Calculated properties

Compound	Theory	Harmonic ρc_v(298 K) from r2SCAN [MJ/(m³·K)]
hexagonal lutetium trihydroxide	r²SCAN	3.09